Computed values

| Formula | Space group | Case | Theory | Remark | Result |
|---|---|---|---|---|---|
| gas-phase dissociative ionization e⁻ + Si(NH2)(OMe)2 → Si(OMe)2 + NH2⁺ + 2 e⁻ | - | - | ωB97M-V//ωB97X-D3(BJ) | not checked against measurements | thermochemical reaction threshold ΔE(0 K) 13.40 eV |
| monoclinic ZrO2 | - | substitutional tellurium impurity at the oxygen site (Te(O)), O site, CN = 4 (Zr), d_avg = 2.21 Å, M = 0 μB (q = +4), 1 μB (q = +3) | HSE06 | it has rearranged away from the named sites; one charge is never the lowest (negative U); an unsure charge correction; such values missed their lab check | Franck–Condon energy EFC in final charge state +4, from the ground-state geometry of initial charge state +3 1.53 eV; SHR in charge state +4, from the geometry of charge state +3 42; effective mode energy in charge state +4, one-dimensional +4/+3 configuration coordinate 32 meV; Franck–Condon energy EFC in final charge state +3, from the ground-state geometry of initial charge state +4 1.31 eV; SHR in charge state +3, from the geometry of charge state +4 43; effective mode energy in charge state +3, one-dimensional +4/+3 configuration coordinate 26 meV |
| adsorbed CH3CH2CH2CH2 on Al/Ni-terminated NiAl(110) | - | - | rev-vdW-DF2 | - | shortest C–Al bond length between adsorbate and surface 2.10 Å; largest C-C bond length inside the adsorbate 1.54 Å |
| NH3 adsorbed on Mo(110) precovered with 1.8 CH2CHCH2 per nm² | - | 1.12 nm² cell | rev-vdW-DF2 | - | shortest N–Mo bond length between adsorbate and surface 2.31 Å; maximum N–H bond distance in the adsorbate 1.03 Å |
| In2RhLa | Cmcm | r2SCAN-relaxed structure, a < c < b | HSE06 | - | ballistic-limit conductance per cross-sectional area, current crossing the (111) plane 0.359 ×10¹⁵ S/m² |
| a-HfO2 | - | reaction Hf-O + HCl → Hf-Cl + H-O of one molecule with one Hf-O bond, arithmetic mean across 3 typical bonds | r2SCAN+rVV10 | this method missed its lab check on reaction energies; a learned potential made the glass; the search is unsure in glasses with a metal; many such bonds gave no path; at some sites the attacked bond doesn't fully break; at some sites it includes a lasting rearrangement of the glass | ΔE_rxn (vs. free molecule + empty glass, negative = favourable) 1.65 eV |
| α-quartz SiO2(10-10) with 7.6 vicinal silanols per nm² | - | etch step (*O)3Si(OH) + HF(g) → (*O)3SiF + H2O(g) (HF replacing OH, with a neighbouring group of the surface as the proton's relay), 1.31 nm² cell | HSE06-D3(BJ)//r2SCAN+rVV10 with a CCSD(T) cluster correction | not checked against measurements | reactant adsorption energy (negative if bound) -0.61 eV; reaction energy from separated reactants to separated products -0.02 eV; reaction energy from separated reactants to adsorbed products -0.35 eV; energy required to desorb the volatile reaction product 0.33 eV |
| N vacancy near the interface of SiO2 on Si3N4 | - | d = 4.6 Å from interface 1 into a-Si3N4, local coordination 3 × Si | HISS | one site in one model; the glass itself may hold the carrier; not converged with the cell's size; the same calculation in HSE06 missed its lab check | defect level (+2/+1) above EV of a-Si3N4 0.73 eV; defect level (-2/-3) above EV of a-Si3N4 4.78 eV |
| polar orthorhombic (Pca21) ZrO2 with Gd on 6.25% of the cation sites and compensating vacancies on 1.56% of the O sites | - | (001) film at -1% biaxial strain, one quasi-random Zr30Gd2O63 cell, single domain, axis 1 the long one and 3 along the polarization as counted from fluorite | r2SCAN | not checked against measurements | piezoelectric modulus e31 -0.30 C/m²; piezoelectric modulus e32 -1.61 C/m²; piezoelectric modulus e15 0.03 C/m²; piezoelectric modulus e24 0.95 C/m² |
| rutile TiO2 | - | substitutional magnesium impurity at the titanium site (Mg(Ti)), charge -1, spin 1/2, about Cs symmetry, nucleus: Ti with 6 O at 1.91 to 2.02 Å, 4.54 Å from the atom with the most spin, mean of 2 alike | DD-PBE0 on HSE06 geometries | this charge is never the stable one | isotropic hyperfine parameter a for ⁴⁷Ti -0.27 MHz; axial component of the ⁴⁷Ti hyperfine tensor, (A∥ − a_iso)/2 -0.19 MHz; CQ(⁴⁷Ti) -18.3 MHz; net unpaired spin inside the atomic Voronoi polyhedron 0.000 electrons |
| W((CH3)3CN)2 adsorbed on Si-terminated tetragonal WSi2(112) | - | - | r2SCAN+rVV10//rev-vdW-DF2 | the same calculation in rev-vdW-DF2 missed its lab check | reaction energy to form it from solid tungsten and gaseous CH4, NH3 and H2 4.73 eV |
| Ni3Mg2Si | R-3m | (11-20)-oriented single crystal, current in the (11-20) plane at 90° to [1-10-1], completely diffuse boundary scattering at the surfaces | r2SCAN + a Boltzmann size-effect model | not checked against measurements; its bulk resistivity comes from a calculation that missed its lab check | 295 K resistivity of a 5 nm-thick film 39.9 micro-ohm cm; 295 K resistivity of a 10 nm-thick film 28.5 micro-ohm cm; 295 K resistivity of a 20 nm-thick film 22.5 micro-ohm cm |